We ran transition-state theory on r2SCAN+rVV10 on the reaction [C7H5O]* + HfCp(NMe2)3 → NMe2* + [C7H5O]Hf(C5H5)(NMe2)2* (HfCp(NMe2)3 = (cyclopentadienyl)tris(dimethylamido)hafnium) at a full inhibitor layer of benzaldehyde (bound by benzaldehyde → C7H5O* + ½ H2; 2.5 per nm²), less one molecule per cell, on clean Ru(0001) (1.57 nm² periodic slab, gas held at 10 Pa) (remark: not checked against measurements; an unconfirmed saddle; with estimated vibrations) and found that its log₁₀ of the Arrhenius prefactor for the surface reaction starting from the adsorbed state, in s⁻¹, at 250 °C is 8.4 and its common logarithm of the forward reaction rate coefficient (per second, from the adsorbed state) at 250 °C is -1.9.

We ran transition-state theory on r2SCAN+rVV10 on the reaction O-[C4H12NSi]* + Hf(OtBu)4 → O-Hf(OtBu)3* + [C4H12NSi]OtBu (Hf(OtBu)4 = tetrakis(tert-butoxo)hafnium) at a full inhibitor layer of bis(dimethylamino)dimethylsilane (bound by SiMe2(NMe2)2 + H* → SiC4H12N* + C2H7N; 2.1 per nm²), less one molecule per cell, on amorphous SiO2 with 4.1 OH/nm² (1.45 nm² periodic slab, gas held at 10 Pa) (remark: not checked against measurements; crowded by its periodic images; from a constrained structure, not a true saddle; one patch of a glass that a learned potential made; the reference layer relaxed to a lower form; the slab has a lower form; with estimated vibrations) and found that its log₁₀ of the Arrhenius prefactor for the surface reaction starting from the adsorbed state, in s⁻¹, at 250 °C is 11.6 and its common logarithm of the forward reaction rate coefficient (per second, from the adsorbed state) at 250 °C is -7.0.